Simulation summary

Within RPBE//r2SCAN+rVV10, the removal of one surface atom as GeCl2(g) on germanium (111) surface, fully chlorine-terminated with one Cl per top Ge atom, after adsorbing 9.6 Cl per nm² (1.25 nm² cell) (remark: not checked against measurements; a rebuilt layer, which a real surface needn't reach; an upper bound) is found to have a removal energy (at the easiest site found, with any ligands taken from the surface) of 0.14 eV.
The removal of one surface atom as GeF4(g) on fluorine-terminated rutile GeO2(110) slab (5.6 on-top and 5.6 bridge-site F per nm²) that has adsorbed 7.5 HF per nm² (1.07 nm² cell) was studied in RPBE//r2SCAN+rVV10 (remark: not checked against measurements; a rebuilt layer, which a real surface needn't reach; an upper bound; sensitive to the slab's thickness), where its removal energy (at the easiest site found, with any ligands taken from the surface) equals -0.56 eV.
The removal of one surface atom as HfF4(g) on fluorinated monoclinic HfO2(001), with 7.6 bridging F per nm², after adsorbing 5.7 HF per nm² (1.05 nm² cell) was studied in RPBE//r2SCAN+rVV10 (remark: not checked against measurements; a rebuilt layer, which a real surface needn't reach; an upper bound; the starting surface has a lower form), where its removal energy (at the easiest site found, with any ligands taken from the surface) equals 1.32 eV.
Within rev-vdW-DF2//r2SCAN+rVV10, the removal of one surface atom as CF4(g) on initially bare diamond(100), with symmetric dimers (2×1), after adsorbing 15.8 HF per nm² (1.01 nm² cell) (remark: not checked against measurements; an upper bound; r2SCAN+rVV10's magnetism here may be an artefact) is found to have a removal energy (at the easiest site found, with any ligands taken from the surface) of 4.98 eV.
Within RPBE//r2SCAN+rVV10, the removal of one surface atom as SnBr4(g) on Br-substituted rutile SnO2(110) (initially bare, 7.0 O/nm² replaced, 2 Br per O) (1.29 nm² cell) (remark: not checked against measurements; a rebuilt layer, which a real surface needn't reach; an upper bound; sensitive to the slab's thickness) is found to have a removal energy (at the easiest site found, with any ligands taken from the surface) of 0.33 eV.
The removal of one surface atom as GeCl(g) on clean Si0.5Ge0.5(100)-p(2×2) with asymmetric dimers after uptake of 6.5 Cl/nm² (1.23 nm² cell) was studied in rev-vdW-DF2//r2SCAN+rVV10 (remark: not checked against measurements; an upper bound; one random arrangement of the alloy), where its removal energy (at the easiest site found, with any ligands taken from the surface) equals 4.44 eV.
The removal of one surface atom as AlF3(g) on rearranged configuration of F-bearing a-Al2O3 after HF adsorption at 5.4 molecules/nm² (1.11 nm² cell) was studied in RPBE//r2SCAN+rVV10 (remark: not checked against measurements; a rebuilt layer, which a real surface needn't reach; an upper bound; one patch of a glass that a learned potential made), where its removal energy (at the easiest site found, with any ligands taken from the surface) equals 2.42 eV.
The removal of one surface atom as W(g) on tungsten (110) surface, bare before adsorption, with 4.7 × 10¹⁴ N atoms/cm² adsorbed (0.85 nm² cell) was studied in r2SCAN+rVV10 (remark: not checked against measurements; an upper bound), where its removal energy (at the easiest site found, with any ligands taken from the surface) equals 9.56 eV.